Simulation summary

We ran MACE-MPA-0 (machine-learned potential) on rhombohedral TlK$_2$AsCl$_6$ (space group #146) (+0.8% (11$\bar{2}$0) biaxial strain) and found that its energy relative to the unstrained cell is 0.223 meV/atom and its mean in-plane stress, positive in tension is 0.129 GPa.
We ran MACE-MPA-0 (machine-learned potential) on Sc2HfCu (space group P4/mmm) (+1% uniaxial strain along [001]) and found that its energy relative to the unstrained cell is 0.382 meV/atom and its uniaxial stress, positive in tension is 0.610 GPa.
We ran GFN1-xTB (tight binding) on tetragonal Ga$_2$InN$_3$ (space group #119) ([001] axis strained uniaxially by +1.5%) and found that its energy relative to the unstrained cell is 0.798 meV/atom and its uniaxial stress, positive in tension is 1.184 GPa.
When SrCoO6Br (space group P312) (+1% uniaxial strain along [0001]) is calculated with PBEsol, the energy relative to the unstrained cell is 0.481 meV/atom and the uniaxial stress, positive in tension is 1.243 GPa.
We ran EAM (force field) on cubic AlAuZr (space group #216) (+1% (001) biaxial strain) and found that its energy relative to the unstrained cell is 0.040 meV/atom and its mean in-plane stress, positive in tension is 0.069 GPa.
We ran PET-MAD-S 1.6 (machine-learned potential) on tetragonal InTa$_3$ (space group #123) (-1.2% (100) biaxial strain) and found that its energy relative to the unstrained cell is 2.913 meV/atom and its mean in-plane stress, positive in tension is -2.164 GPa.
When PbSnTe2 (space group R3m) (+2.4% uniaxial strain along [1-100]) is calculated with CHGNet 0.3.0 (machine-learned potential), the energy relative to the unstrained cell is -0.559 meV/atom and the uniaxial stress, positive in tension is 0.092 GPa.
When kesterite copper zinc germanium sulfide (space group #82) (-1.5% (110) biaxial strain) is calculated with r2SCAN, the energy relative to the unstrained cell is 4.169 meV/atom and the mean in-plane stress, positive in tension is -2.427 GPa.
When orthorhombic ZrSi$_2$C$_3$ (space group #44) ([010] axis strained uniaxially by -3%) is calculated with AM05, the energy relative to the unstrained cell is 6.694 meV/atom and the uniaxial stress, positive in tension is -5.828 GPa.
When orthorhombic Al$_2$GaScN$_4$ (space group #65) ([100] axis strained uniaxially by -0.75%) is calculated with PBEsol, the energy relative to the unstrained cell is 0.645 meV/atom and the uniaxial stress, positive in tension is -2.974 GPa.
When trigonal SnGe$_3$ (space group #156) ([11$\bar{2}$0] axis strained uniaxially by -3%) is calculated with GFN1-xTB (tight binding), the energy relative to the unstrained cell is 5.419 meV/atom and the uniaxial stress, positive in tension is -2.215 GPa.
When tetragonal ScLiK$_2$I$_2$Br$_4$ (space group #87) (+1.5% (110) biaxial strain) is calculated with PBEsol, the energy relative to the unstrained cell is 1.445 meV/atom and the mean in-plane stress, positive in tension is 0.483 GPa.
We ran r2SCAN on B20 RuGe (space group P213) (+2.25% biaxial strain in the (111) plane, other dimensions held) and found that its energy relative to the unstrained cell is 19.18 meV/atom and its mean in-plane stress, positive in tension is 8.973 GPa.
We ran PBEsol on CaWO4 (space group I41/a) (+3.38% shear strain between [110] and [001]) and found that its energy relative to the unstrained cell is 1.332 meV/atom and its shear stress is 0.971 GPa.
When zinc-blende ZnSe (space group F-43m) (+3% uniaxial strain along [001]) is calculated with r2SCAN, the energy relative to the unstrained cell is 3.359 meV/atom and the uniaxial stress, positive in tension is 1.636 GPa.
We ran PBEsol on YSc5WO12 (space group P1) (+2% biaxial strain in the (001) plane, other dimensions held) and found that its energy relative to the unstrained cell is 11.01 meV/atom and its mean in-plane stress, positive in tension is 7.275 GPa.
When InSe (space group C2/m) (+1.5% biaxial strain in the (100) plane, other dimensions held) is calculated with optB88-vdW (remark: doubtful: it relaxed to a cell whose proportions differ from the given one's by over 8%), the energy relative to the unstrained cell is 2.481 meV/atom and the mean in-plane stress, positive in tension is 0.972 GPa.
When chalcopyrite BeSiN2 (space group I-42d) (-1% biaxial strain in the (110) plane) is calculated with mBEEF, the energy relative to the unstrained cell is 3.549 meV/atom and the mean in-plane stress, positive in tension is -6.249 GPa.
When HfIr3 (space group Pm-3m) (+0.75% shear strain between [001] and [110]) is calculated with PET-OMat-S (machine-learned potential), the energy relative to the unstrained cell is 0.553 meV/atom and the shear stress is 1.512 GPa.
When Mg2CdO3 (space group P-3m1) (+0.8% biaxial strain in the (10-10) plane) is calculated with PBEsol, the energy relative to the unstrained cell is 1.159 meV/atom and the mean in-plane stress, positive in tension is 2.420 GPa.
We ran r2SCAN on LiSr2AgO4 (space group P4/mmm) (+1.5% uniaxial strain along [001]) and found that its energy relative to the unstrained cell is 1.541 meV/atom and its uniaxial stress, positive in tension is 2.363 GPa.
When trigonal AlInN$_2$ (space group #156) ((11$\bar{2}$0)-plane biaxial strain: +1%, cell clamped out of plane) is calculated with r2SCAN, the energy relative to the unstrained cell is 3.102 meV/atom and the mean in-plane stress, positive in tension is 3.976 GPa.
When AgHg2GaS4 (space group I-42m) (-1% biaxial strain in the (001) plane) is calculated with r2SCAN, the energy relative to the unstrained cell is 0.733 meV/atom and the mean in-plane stress, positive in tension is -0.501 GPa.
When hexagonal Al$_2$CuAgO$_4$ (space group #187) (+0.5% (0001) biaxial strain) is calculated with rMS-RPBEl, the energy relative to the unstrained cell is 0.414 meV/atom and the mean in-plane stress, positive in tension is 1.691 GPa.